Compound; Symmetry; System; Theory; Remark; Result
CrB-type NiB; -; -; LDA; -; "density of states within about 0.2 eV of the Fermi level 0.273 states/eV per atom; mean Fermi velocity 4.901 10⁵ m/s"
BaPt4Ga intermetallic; F-43m; -; PBEsol; -; density of states within about 0.2 eV of the Fermi level 0.289 states/eV per atom
CrRh; Pmma; at 4 GPa; HSE06; -; volume 12.2 Å³/atom
TaV2SiC4; P3m1; -; HSE06; -; formation energy 0.01 eV/atom
barium lanthanum chloride BaLaCl5; C2/c; -; r2SCAN; without LO-TO splitting; highest zone-center phonon 251 cm-1
gallium selenide Ga2Se3; Pnma; -; rVV10; without LO-TO splitting; highest zone-center phonon 292 cm-1
Li2MgSiSe3S; P1; on the lattice of Li2MgGeSe3S; r2SCAN; -; computed band gap 3.41 eV
Ti3VIn2 intermetallic; P4/mmm; at 10 GPa; r2SCAN; -; computed band gap 0.00 eV
Nb9Fe2Ru intermetallic; C2/m; +1% biaxial strain in the (001) plane; SevenNet-0 (machine-learned potential); without LO-TO splitting; highest zone-center phonon 187 cm-1
InGa3BBi5; R3m; -; PET-OMat-S (machine-learned potential); -; "shear modulus (Hill average) 16.34 GPa; Young's modulus (Hill average) 42.69 GPa; elastic constant C11 57.44 GPa; elastic constant C12 25.08 GPa; elastic constant C13 23.71 GPa; elastic constant C33 72.19 GPa"
Ir2Rh2Cu intermetallic; Cm; -; r2SCAN; -; computed band gap 0.00 eV
TiPdAl intermetallic; P63/mmc; +2% biaxial strain in the (0001) plane; WC; -; density of states within about 0.2 eV of the Fermi level 0.688 states/eV per atom
Sc2HfAlN; P4/mmm; -; r2SCAN; -; "density 6.079 g/cm³; mean distance to the nearest neighbour 2.376 Å; lattice constant a 4.389 Å; lattice constant c 4.388 Å; mean distance from the Hf site to its 2 nearest neighbours 2.194 Å"
magnesium zinc oxide MgZnO2; R3m; at 2.5 GPa; PET-MAD-S 1.6+D3(BJ) (machine-learned potential); -; volume 11.5 Å³/atom
Hf2RhCu; P4/mmm; -; PBEsol; -; bulk modulus 165 GPa
Ta3CrRu4 intermetallic; Im-3m; on the lattice of V3CrRu4; AM05; -; magnetic moment 0.44 μB/atom
Nb3Co4Zn; R-3m; -; PBEsol; -; volume 13.4 Å³/atom
yttrium carbide YC; Cmcm; -; MACE-MPA-0 (machine-learned potential); without LO-TO splitting; highest zone-center phonon 636 cm-1
Na2LaBiTeS3; Pm; -; r2SCAN; doubtful; electron effective mass 0.33 m_e
Ba2PdCu intermetallic; R3m; -; r2SCAN; -; volume 37.1 Å³/atom
rubidium vanadium fluoride Rb2VF4; I4/mmm; -0.5% biaxial strain in the (001) plane; PBEsol+DMFT; -; computed band gap 4.18 eV
Sr2SSe; R3m; -; WC; -; computed band gap 2.31 eV
Cd2Zn3S2Te3; R3m; +2.4% biaxial strain in the (0001) plane, other dimensions held; PET-OMat-S+D3(BJ) (machine-learned potential); -; "energy relative to the unstrained cell 10.67 meV/atom; mean in-plane stress, positive in tension 2.491 GPa"
barium titanium tin oxide Ba2TiSnO6; Fm-3m; -; r2SCAN; -; "lowest optical phonon at the zone centre (negative if imaginary) 126.4 cm⁻¹; mean lattice thermal conductivity at 300 K 8.305 W/(m K); mean lattice thermal conductivity at 300 K with a single isotope of each element 8.376 W/(m K)"
MgPtSn; F-43m; -; HSE06; -; "elastic constant C44 35.48 GPa; Poisson's ratio (Hill average) 0.346; longitudinal speed of sound in a polycrystal 4.036 km/s; transverse speed of sound in a polycrystal 1.956 km/s; elastic Debye temperature 237.9 K"
chromium aluminum sulfide CrAlS3; Cmc21; on the lattice of CrAlSe3; HLE17; -; largest spin moment on one atom 3.501 μB
CaLa3 intermetallic; P-6m2; -; PET-OMAD-S (machine-learned potential); without LO-TO splitting; highest zone-center phonon 121 cm-1
La2Pt4ZnAg3 intermetallic; C222; +2% biaxial strain in the (100) plane; SevenNet-l3i5 (machine-learned potential); without LO-TO splitting; highest zone-center phonon 175 cm-1
Mg2AlNbO6; Fm-3m; -; DD-RSH-CAM; -; "onset of strong absorption (10 per μm) 5.521 eV; reflectance at 589 nm 11.15 %; refractive index at 589 nm 2.003; extinction coefficient at 589 nm 0.000; refractive index at 193 nm 3.178; extinction coefficient at 193 nm 1.128"
strontium lead telluride Sr4PbTe5; I4/m; -; PBEsol; -; volume 35.6 Å³/atom
tantalum titanium nitride TaTiN2; P-62m; -; r2SCAN; -; "density 10.42 g/cm³; mean distance to the nearest neighbour 2.180 Å; lattice constant a 5.047 Å; lattice constant c 5.565 Å; mean distance from the Ti site to its 6 nearest neighbours 2.182 Å"
K2S2O5; P21/m; -; r2SCAN; -; lowest optical phonon at the zone centre (negative if imaginary) 55.34 cm⁻¹